Simulation summary

* bare Pd(111), surface Pd atom (bonded to 9 Pd, and to Si of the adsorbate; 0.1 Å above the adsorbate-free surface's top heavy atom; Pd-Pd 2.70 to 2.85 Å, Pd-adsorbate Si 2.25 Å) beside reacted SiH2Cl2 (split into Cl2Si (on Pd) and 2 × H (on Pd)), coverage 0.95 per nm²: PBEsol ΔSCF on r²SCAN+rVV10 geometries (remark: its lab check passed, but had no case like this; other products may be lower) core-level Pd 3d5/2 binding energy (from the Fermi level, calibrated to one measured line) 335.74 eV, core-level Pd 3d5/2 binding-energy shift (relative to the substrate's own line) 0.66 eV